r2SCAN meta-GGA gives Co₂Se₃ in R-3c a bulk modulus of 118 GPa.

DFT-LDA predicts that Ni₅AsSe₂ in Fmmm has a theoretical band-gap energy of 0.00 eV.

DFT (PBEsol) predicts that PdPt₃Sn₈ in Pm-3m has an isotropic shear modulus μ (Hill approximation) of 30.47 GPa, a Young's modulus (Voigt–Reuss–Hill average) of 83.35 GPa, a highest Γ-point phonon frequency of the simulation cell of 177.1 1/cm, an energy relative to the composition-weighted average of PtSn₂ and PdSn₂ in their Fm-3m forms of 2.576 meV atom⁻¹, a Poisson's ratio from the Hill-averaged bulk and shear moduli of 0.368 and a longitudinal sound velocity vl (polycrystalline) of 3.796 km/s.

HSEsol predicts that Ni3Ag6In2 in C2/m has a DOS near EF (about ±0.4 eV) of 0.325 states/eV per atom.

r²SCAN+SOC gives a rhodium atom occupying a titanium lattice site (Rh_Ti) in TiCoSi in P31m (1 in 9) a substitution energy of 0.54 eV.

DFT (PBEsol) gives the (11-20) surface of MgYAu₂Zn₂ in P-3m1 (4.4 Å film) a surface energy per unit area of 1.20 J m⁻².

DFT (PBEsol) gives the (010) surface of Y₇Pd₂S₂ in Imm2 (7.4 Å film) a work function Φ of 3.66 eV.

HSE06 hybrid DFT gives the (001) surface of Cu₄Al in P2₁/m (12.7 Å film) a DOS near EF (about ±0.2 eV) of 0.296 states/eV per atom.

HSE06 hybrid DFT predicts that Os₂Sb₂TeS in P-1 has a cell volume per atom of 20.2 Å³ per atom.

PBEsol+U gives the (100) surface of H₂MnOCl₂ in Pnma (4.4 Å film) a largest single-site spin moment (m_max) of 4.707 μB.

PET-OMat-S (machine-learned potential) gives a neutral nickel vacancy defect (v_Ni) (site 1 of 2) in CoNi₂CuAl₄ in P4mm (32-atom cell, from the pure elements) a formation enthalpy of 1.25 eV.

HSE06 hybrid DFT predicts that the (100) surface of LaInO in P4/nmm (6.1 Å film) (remark: doubtful) has a DOS near EF (about ±0.2 eV) of 0.348 states/eV per atom.

r2SCAN meta-GGA gives Pd substituting for Pt (site 1 of 5) in VPt14Zn in P4/mmm (1 in 28) a substitution energy of -0.29 eV.

r²SCAN+D3(BJ) gives Sb₄SeSTe₄ in Pm a ΔEf of -0.16 eV per atom.

PBEsol+DMFT gives Mn₁₀B₄GaGe in I422 a theoretical band-gap energy of 0.00 eV.

PET-MAD-S 1.6 (machine-learned potential) gives the (100) surface of BaAuAl₂Ge in I4mm (8.9 Å film) a surface energy per unit area of 1.00 J m⁻².

SevenNet-0 (machine-learned potential) predicts that WPd3 in Pmmn has a wavenumber of the lowest-lying optical phonon at the Brillouin zone centre (negative if imaginary) of 75.37 1/cm.

rev-vdW-DF2 gives a sheet of PbFI in P4/nmm (1 layer) a VBM depth below vacuum of 6.68 eV.

r2SCAN meta-GGA predicts that BaScAuS₃ in Cmcm has a lattice parameter along the a axis of 3.989 angstrom, a b lattice parameter of 13.65 angstrom and a lattice parameter c of 10.09 angstrom.

r2SCAN meta-GGA gives MgFe₆P₄ in P-6m2 a DOS near EF (about ±0.4 eV) of 0.863 states/eV per atom.

MGGAC predicts that La₃TiAl₂O₉ in Cmmm has a DOS near EF (about ±0.4 eV) of 0.162 states/eV per atom, a DOS spin polarization near EF of 66.98 % and a largest single-site spin moment (m_max) of 0.711 μB.

HSE06 hybrid DFT predicts that Sn₃PbSe₂Te₂ in Imm2 has a photon energy at which the absorption coefficient reaches 10 μm⁻¹ of 0.954 eV, an optical reflectance for 589 nm light of 60.92 %, a refractive index at a wavelength of 589 nm of 4.940, an extinction coefficient at 589 nm of 3.909, a refractive index at a wavelength of 193 nm of 1.260 and an extinction coefficient at 193 nm of 1.562.

DFT (PBEsol) predicts that Hg substituting for Cu in Cu2GaAlTe4 in I-42m (1 in 8) (remark: doubtful) has a substitution energy of 0.46 eV.

TPSS gives the (010) surface of GaAl₄P₄As in Imm2 (9.7 Å film) an electron affinity χ of 4.46 eV.

MACE-MPA-0 (machine-learned potential) gives a neutral nitrogen vacancy defect (v_N) (site 4 of 5) in InGa₄N₅ in Cm (30-atom cell, from the pure elements) a formation enthalpy of 1.94 eV.

HSE12s+SOC gives a freestanding sheet of Sn₃S₃Se₂Te in Cm (2 layers) a theoretical band-gap energy of 0.28 eV.

MS-B86bl gives Sc₃HfZr₂Ru₃Ir₃ in Imm2 a cell volume per atom of 16.9 Å³ per atom.

r2SCAN meta-GGA gives a neutral germanium vacancy defect (v_Ge) (next to 2 Ge, 3 Sc and 4 Y) in YScGe₂ in Pmc2₁ (32-atom cell) a DOS near EF (about ±0.4 eV) of 0.540 states/eV per atom.

vdW-DF2 predicts that Cs₄CrSe₂S₂ in C2 has a theoretical band-gap energy of 0.77 eV.

r2SCAN meta-GGA predicts that Mn4Pd3Ni in Fmmm has a cell volume per atom of 14.4 Å³ per atom.

HSE06 hybrid DFT gives the (100) surface of NaLaTiO₄ in P4/nmm (5.6 Å film) a theoretical min. direct gap of 4.246 eV.

revPBE0 predicts that Cu₂ZnGeTe₄ in I-42m (remark: doubtful) has a theoretical widest band gap in the vicinity of the Fermi level of 1.042 eV.